Calculated properties

1. Fe(SeO4)F (No. 2): r²SCAN+U isochoric specific heat at 298 K 0.593 J/(g K)
2. InSnTe3 (No. 12): r²SCAN+rVV10 vibrational free energy (50 K) 14 meV/atom, vibrational free energy (100 K) 5 meV/atom, vibrational free energy (200 K) -29 meV/atom, vibrational free energy (298 K) -75 meV/atom, vibrational free energy (600 K) -260 meV/atom, vibrational free energy (1000 K) -567 meV/atom
3. Ba3V2S7 (No. 173): r²SCAN+rVV10 and PBEsol+U largest longitudinal e 0.23 C/m², largest longitudinal d 6.8 pC/N, largest shear d 9.8 pC/N, size of hydrostatic d 2.9 pC/N, largest longitudinal g 42.5 mV m/N, largest thickness coupling k2 0.5 %
4. FeCrTeO6 (No. 102): r²SCAN+U and HSE06 largest shear thickness coupling k2 0.5 %, largest clamped film e31f 0.34 C/m², largest harvesting figure 1.0 GPa